| Compound | Case | Functional | Remark | Result |
|---|---|---|---|---|
| the reaction CH2OH* → HCHO* + H* on Si/Ti-terminated Ti5Si3(0001) | - | harmonic transition-state theory on r²SCAN+rVV10//rev-vdW-DF2 | the same calculation in rev-vdW-DF2 missed its lab check on barriers; run without spin, with rev-vdW-DF2's change with spin added; the program warned about an electronic state | log10 of the forward rate constant in s⁻¹ at 200 °C 7.7; log10 of the forward rate constant in s⁻¹ at 300 °C 8.6; log10 of the forward rate constant in s⁻¹ at 400 °C 9.3; lg(k_rev/s⁻¹) at 300 °C, site-normalised, unit coverages -8.9 |
| cubic GaAs | interstitial carbon atom, N↑ − N↓ equivalent to 1 μB at q = +1 and 2 μB at q = 0, higher-lying local minimum at q = +1 | r2SCAN | the spin is unsure; such values missed their lab check | Franck–Condon relaxation energy in charge state +1 after a vertical transition from charge state 0 0.10 eV; Huang–Rhys factor in charge state +1, starting from the geometry of charge state 0 5.1; effective harmonic phonon energy of the q = +1 potential energy curve in the +1/0 configuration coordinate diagram 19 meV; Franck–Condon relaxation energy in charge state 0 after a vertical transition from charge state +1 0.12 eV; Huang–Rhys factor in charge state 0, starting from the geometry of charge state +1 5.6; effective harmonic phonon energy of the q = 0 potential energy curve in the +1/0 configuration coordinate diagram 21 meV |
| Si dangling bond with one Ge and two O back-bonds close to the interface between a SiO2 overlayer and Ge(001) | 1.1 Å into the amorphous SiO2 from interface 2, total charge 0, reaction: Si• + HCl → Si-Cl + H | LC-ωPBE | one path at one site in one model; the products have a lower arrangement; not checked against measurements | backward barrier 0.28 eV; total-energy change from initial to final state -0.09 eV |
| gaseous CoCp(CO)(OH2) | name: aqua(carbonyl)(cyclopentadienyl)cobalt | r²SCAN-D4//ωB97X-D3(BJ) | the singlet is spin-contaminated, so the true gap may differ much; a ground state's spin is unsure | E(singlet) − E(triplet) 0.20 eV |